Calculated properties

When the (1 0 0) facet of BaCoAuP (P4/nmm) (3.8 Å thin film) is calculated with DFT-PBEsol, the average distance from each atom to its closest neighbor is 2.476 Å, the slab thickness between the outermost nuclei is 2.800 Å and the smallest interatomic separation is 2.051 Å.

When the (010) surface of Ga2AlAsTe3 (Cm) (8.2 Å film) is calculated with DFT-HSE06, the average distance from each atom to its closest neighbor is 2.497 Å, the slab thickness between the outermost nuclei is 7.877 Å and the smallest interatomic separation is 2.401 Å.